HSE06 gives KPb2 (space group P63/mmc) (r2SCAN structure) a Fermi velocity averaged over the Fermi surface of 9.14 ×10⁵ m/s.

RPBE//rev-vdW-DF2 predicts that the reaction Mo((CH3)3CN)2(N(CH3)2)(NH2)* → Mo((CH3)3CN)2(N(CH3)2)* + NH2* on Mo/N-terminated β-Mo2N(001) (remark: this method puts whole depositions too far uphill; the program warned about an electronic state) has a ΔE_rxn (species adsorbed separately) of 0.41 eV.

rev-vdW-DF2//r2SCAN+rVV10 gives a full inhibitor layer of phenol (bound by phenol → C6H5O* + H*, opening a bond of the surface) on methylated a-SiO2 (SiOCH model) with 2.8 Si-CH3 and 1.4 OH per nm² (A = 1.45 nm², θ = 3.4 molecules nm⁻²) (remark: r2SCAN+rVV10 missed its lab check on layers' densities and losses; one patch of a glass that a learned potential made; the layer with a gap isn't in its best packing; the slab may have a lower form; this layer may not form) a ΔEr of re-attaching the weakest-held molecule of -1.76 eV.

DD-PBE0 on HSE06 geometries gives a vacancy of Mg next to a vacancy of O in MgO (space group Fm-3m) (charge -1, spin 1/2, about C4v symmetry, nucleus: O with 6 Mg at 2.09 to 2.14 Å, 2.09 Å from the atom with the most spin, mean of 4 alike) an isotropic part of the ¹⁷O hyperfine tensor of -22.2 MHz, an anisotropic ¹⁷O hyperfine coupling constant b (A∥ = a + 2b) of -3.61 MHz, a ¹⁷O CQ of -0.46 MHz and a local spin population from Voronoi analysis of 0.025 electrons.

transition-state theory on rev-vdW-DF2//r2SCAN+rVV10 (no better than guessing on published processes) gives the initial uptake of HfCl4 after the inhibitor 3-hexyne (100 Pa; a layer with a one-molecule gap in each cell wherever it stays) on bare W(110) versus amorphous Si3N4 with 4.3 NH2 and 4.3 NH per nm² (precursor at 10 Pa) (remark: this method missed its lab check on sticking probabilities; first steps on ideal surfaces, not a film's selectivity; one patch of a glass that a learned potential made; the slab has a lower form; this approach missed its lab check on selectivity; uptake on Si3N4 may be too high; uptake on W(110) is rough) a log10 of the relative uptake rate on W(110) versus Si3N4 at 150 °C of -2.4 and a log10 of the relative uptake rate on W(110) versus Si3N4 at 250 °C of -2.9.

HSE06 predicts that the fluorine-on-oxygen substitutional defect in amorphous indium-gallium-zinc oxide (In:Ga:Zn molar ratio of 2:3:1) (mean of 6 sites, defect anion surrounded by 1 In and 1 Ga, Fermi energy at the conduction band edge, with respect to 1/2 F2 and 1/2 O2) (remark: a learned potential made the glass; not checked against measurements) has a defect formation energy E^f[X^q] for q = +1 of -0.77 eV.

r2SCAN+rVV10//rev-vdW-DF2 gives CO2(ads) → CO(ads) + O(ads) on CoAl(110) with mixed Al/Co termination (remark: the same calculation in rev-vdW-DF2 missed its lab check; the slab's lower magnetic state isn't used) a barrier height from the adsorbed reactant to the transition state of 0.23 eV and a transition-state energy relative to the gas-phase reactant of -0.79 eV.

r2SCAN-D4/SMD//B3LYP-D4 gives the aqueous reaction H2O2 + GeH(OH)(SiH3)2 → H2O + GeH(OH)(SiH3)(OSiH3) (undissociated molecules at 1 mol/L in pure water, no explicit solvent) (remark: checked against only a few measurements) a ΔG at 25 °C of -437.4 kJ mol⁻¹.